Simulation summary

Compound & Space group & Functional & Energy of mixing from InAlO3 and LuAlO3 in the R3c structure [meV/atom] \\
\hline
LuInAl2O6 & R3 & AM05 & 10.98 \\